Calculated properties

| compound | symmetry | system | method | remark | work function φ [eV] |
|---|---|---|---|---|---|
| (010) RhHfSi surface | Pnma, no. 62 | slab thickness = 7.8 Å | r2SCAN+SOC | - | 4.4 |
| SnGe2 | Cmcm | (001) surface, 10.3 Å film, hydrogen-capped | PBEsol | - | 4.0 |
| Sc3RhNi2 | P4/mmm | (110) surface, 6.6 Å film | r2SCAN+rVV10 | - | 3.9 |
| Sn<sub>2</sub>V<sub>2</sub>S<sub>3</sub>Se<sub>5</sub> | - | two-dimensional structure | N12 | doubtful | 5.5 |
| CrTa<sub>2</sub>S<sub>6</sub> | C2/m, no. 12 | two-dimensional structure, 1 layer thick | HSE06+D3(BJ) | - | 5.3 |
| Pd2CuAl | I4/mmm | (100) surface, 12.0 Å film | MS0 | - | 4.6 |
| SnGeSe<sub>3</sub> | P-31m, no. 162 | two-dimensional structure, 1 layer thick | LDA | - | 5.4 |
| (100) IrBaGe surface | P4/nmm, no. 129 | slab thickness = 10.5 Å | HSE06 | - | 2.5 |
| In2S3 | - | Cl substituting for S (site 3 of 3) in a sheet, 1 in 12 | vdW-DF2 | doubtful | 4.8 |
| (001) Ta<sub>4</sub>SiSe<sub>8</sub> surface | F-43m, no. 216 | slab thickness = 15.5 Å | PBEsol | - | 4.3 |
| Au<sub>2</sub>PtLa<sub>8</sub> | - | film, in (110) orientation,, film thickness ~10 Å, plane indexed on the ordered lattice | vdW-DF3-opt2 | - | 3.1 |
| CoCaLiH<sub>6</sub> | - | film, in (110) orientation,, ~9 Å thick, outermost H replaced by Cl | PBEsol | - | 3.8 |
| Ag4Al3 | Cm | (010) surface, 4.4 Å film | PBEsol | - | 4.5 |
| Ir<sub>6</sub>TiMg<sub>5</sub> | - | film, in (001) orientation,, ~13 Å thick ({110} of the parent cubic lattice) | r2SCAN | - | 4.1 |
| IrIn3 | Pnma | (100) surface, 7.5 Å film | r2SCAN | - | 4.1 |
| ZnPt<sub>6</sub>La<sub>2</sub> | - | film, in (0001) orientation,, film thickness ~12 Å, plane indexed on the ordered lattice | mBEEF | doubtful | 5.0 |
| (110) RhSr<sub>2</sub> surface | Fm-3m, no. 225 | slab thickness = 10.2 Å | HSE06 | - | 2.8 |
| (110) BiAgMg surface | F-43m, no. 216 | slab thickness = 11.7 Å | HSE06 | - | 4.1 |
| (100) Ga<sub>3</sub>In surface | I4/mmm, no. 139 | slab thickness = 6.1 Å | HSE06 | - | 4.2 |
| (110) RhRuNbSc surface | F-43m, no. 216 | slab thickness = 8.9 Å | HSE06 | - | 4.3 |
| Rh2Zn4GeSi | P-6m2 | (11-20) surface, 6.1 Å film | HSE06 | - | 4.7 |
| Pt4AgCu5 | P4/mmm | (101) surface, 5.4 Å film | HSE06 | - | 4.8 |
| YMn2GeSi | - | (100) film, about 8 Å thick, with Re for the outermost Mn | HSE03 | - | 4.4 |
| Zn<sub>5</sub>Co<sub>6</sub>Hf | - | film, in (010) orientation,, slab thickness ca. 12 Å, Miller indices {110} in the underlying cubic lattice, In substitution at the outermost Zn positions | HISS | doubtful | 4.2 |
| (110) Zn<sub>2</sub>PdTi surface | F-43m, no. 216 | slab thickness = 10.8 Å | LDA | - | 4.6 |
| (11-20) Pt<sub>2</sub>SrGe surface | P6<sub>3</sub>/mmc, no. 194 | slab thickness = 10.8 Å | r2SCAN+D3(BJ)-ATM | - | 3.8 |
| (101) Ga<sub>4</sub>CuAg surface | P4/mmm, no. 123 | slab thickness = 10.2 Å | r2SCAN+rVV10 | - | 4.4 |
| (100) Al<sub>2</sub>Ni<sub>2</sub>Y surface | I4/mmm, no. 139 | slab thickness = 3.9 Å | r2SCAN+rVV10 | - | 4.1 |
| YSc8 | I4/mmm | (110) surface, 13.8 Å film | PBEsol | - | 2.9 |
| (11-20) GaZr<sub>4</sub>PN<sub>2</sub> surface | P-6m2, no. 187 | slab thickness = 6.6 Å | r2SCAN | - | 3.0 |
| (001) Sc<sub>5</sub>S<sub>2</sub> surface | C2/c, no. 15 | slab thickness = 12.4 Å | r2SCAN | - | 3.4 |
| (100) NbCoGe<sub>2</sub> surface | P4/nmm, no. 129 | slab thickness = 7.4 Å | HSE06 | - | 4.4 |